Computed values

Compound & Space group & System & Functional & Remark & Electron effective mass m* [m₀] \\
\hline
Mg5S4Te & I-4m2 & - & SCAN+rVV10 & - & 0.31 \\
O$_{4}$SbV & I4$_{1}$/amd, No. 141 & - & DFT (LDA) & doubtful & 0.81 \\
ZnInF5 & C2/c & - & DFT (LDA) & - & 0.42 \\
O$_{6}$SnTeZn & P312, No. 149 & - & DFT-r2SCAN & - & 0.26 \\
Sc5AgS8 & F-43m & - & DFT-PBEsol & - & 0.60 \\
AsPS$_{6}$Sn$_{2}$ & R3, No. 146 & - & LAK & doubtful & 0.86 \\
InMgRhTi & F$\bar{4}$3m, No. 216 & - & DFT-r2SCAN & - & 1.22 \\
ScAuTe2 & R-3m & - & DFT-r2SCAN & - & 0.27 \\
AsGe$_{2}$P$_{3}$Zn$_{2}$ & C2, No. 5 & - & r²SCAN+SOC & doubtful & 0.23 \\
AuPN2 & I-42d, No. 122 & - & DFT-r2SCAN & - & 0.48 \\
CNNaO & R3m, No. 160 & under 7.5 GPa & r²SCAN+rVV10 & - & 0.59 \\
CaSnP2 & I-42d & - & DFT-HSE06 & - & 0.61 \\
KTaF$_{6}$ (potassium hexafluorotantalate) & Fm$\bar{3}$m, No. 225 & - & DFT (LDA) & doubtful & 6.87 \\
SrCl4 & P-1 & - & DFT-PBEsol & doubtful & 1.31 \\
K2HgSiS4 & I-42m & - & HISS+SOC & - & 0.29 \\
CuMgZnAlS4 & I-4 & - & r²SCAN+D3(BJ)-ATM & - & 0.24 \\
AsNa$_{2}$PRb$_{4}$ & P$\bar{6}$m2, No. 187 & - & DFT-r2SCAN & - & 0.15 \\
Bi$_{4}$ClI$_{3}$S$_{4}$ & Cm, No. 8 & - & rVV10 & - & 0.65 \\
CaO$_{3}$Zn$_{2}$ & P6$_{3}$mc, No. 186 & - & DFT-r2SCAN & - & 0.27 \\
AlCdNO & Pmc2$_{1}$, No. 26 & - & AM05 & - & 0.22 \\
FrNa2AsO4 & I-42m & - & DFT-r2SCAN & - & 0.38 \\
Li4SnSiS6 & Cm & - & DFT-PBEsol & - & 0.80 \\
In2Ga2S3Se & R3m & - & HLE16 & - & 0.27 \\
Pb$_{6}$Te$_{7}$Zn & I4/mmm, No. 139 & - & DFT-r2SCAN & - & 0.18 \\